Simulation summary

* CoGa5 (I4/mcm), neutral gallium-site vacancy (VGa) (9-fold site), 24 atoms per supercell: HSE density of states within about 0.4 eV of the Fermi energy 0.285 states/eV per atom
* TiPt8(100) slab (I4/mmm), thickness t = 4.1 Å: GGA-PBEsol work function Φ 5.4 eV